First-principles data

At the r²SCAN level, CaMo6S8 (R-3) shows a volume per atom of 18.6 Å3/atom.